First-principles data

According to DFT (PBE), tetragonal Hf1 O6 Pb2 Sn1 [P4/mmm] (remark: doubtful) has a directional harmonic mean hole mass ⟨1/mh*⟩⁻¹ of 1.742 m_e.

According to PBE+D2, trigonal Be3 C1 S1 [P3m1] (remark: doubtful) has a directional harmonic mean hole mass ⟨1/mh*⟩⁻¹ of 0.700 m_e.

According to DFT (PBE), rhombohedral Mo1 O12 Te3 [R-3] (under biaxial strain of +1% in the (0001) plane) (remark: doubtful) has a directional harmonic mean hole mass ⟨1/mh*⟩⁻¹ of 8.617 m_e.

According to DFT-LDA, tetragonal Bi2 Cl1 O4 Y1 [P4/mmm] (remark: doubtful) has a directional harmonic mean hole mass ⟨1/mh*⟩⁻¹ of 1.015 m_e.

According to r2SCAN meta-GGA, tetragonal Al2 B5 In1 N8 [I-4m2] has a directional harmonic mean hole mass ⟨1/mh*⟩⁻¹ of 0.870 m_e.

According to DFT (PBEsol), AuAlF4 [Cmmm] (on the lattice of AgAlF4) (remark: doubtful) has a directional harmonic mean hole mass ⟨1/mh*⟩⁻¹ of 1.678 m_e.

According to DFT (PBE), monoclinic ordered NaBiS1.5Te0.5 [Cm] (+1.6% strain applied along the [100] axis) has a directional harmonic mean hole mass ⟨1/mh*⟩⁻¹ of 0.718 m_e, an energy difference ΔE with respect to the unstrained lattice of 0.691 meV/atom and a stress along the uniaxial loading direction (positive for tension) of 0.604 GPa.

According to PBE+U, monoclinic Bi1 Fe1 O6 Sc2 [Cm] (remark: doubtful) has a directional harmonic mean hole mass ⟨1/mh*⟩⁻¹ of 1.303 m_e.

At the DFT (PBE) level, a two-dimensional crystal of Ga1 Te1 (in-plane strain: +1%, biaxial) shows a directional harmonic mean hole mass ⟨1/mh*⟩⁻¹ of 0.326 m_e.

At the PBEsol+D3(BJ) level, LuAl3O6 [R3] (remark: doubtful) shows a directional harmonic mean hole mass ⟨1/mh*⟩⁻¹ of 2.232 m_e.

At the DFT (PBE) level, Pb3Se2Te [Immm] (-1.6% uniaxial strain along [010]) shows a directional harmonic mean hole mass ⟨1/mh*⟩⁻¹ of 0.122 m_e, an energy difference ΔE with respect to the unstrained lattice of 2.967 meV/atom and a stress along the uniaxial loading direction (positive for tension) of -1.906 GPa.

According to DFT (PBE), orthorhombic ordered Hf0.25Zr0.75O2 [Pmm2] (+3% biaxial strain in (001), no Poisson relaxation) (remark: doubtful) has a directional harmonic mean hole mass ⟨1/mh*⟩⁻¹ of 1.427 m_e.

According to r2SCAN meta-GGA, K5NaS3 [P-62m] (remark: doubtful) has a directional harmonic mean hole mass ⟨1/mh*⟩⁻¹ of 0.988 m_e.

According to vdW-DF-cx, orthorhombic ordered W0.75Mo0.25S2 [Imm2] has a directional harmonic mean hole mass ⟨1/mh*⟩⁻¹ of 0.646 m_e.

According to r2SCAN meta-GGA, rhombohedral N2 Na1 Nb1 [R-3m] (+3% biaxial strain in (0001), no Poisson relaxation) (remark: doubtful) has a directional harmonic mean hole mass ⟨1/mh*⟩⁻¹ of 0.332 m_e.

At the TASK level, Zn4TeSe3 [P-43m] shows a directional harmonic mean hole mass ⟨1/mh*⟩⁻¹ of 0.311 m_e.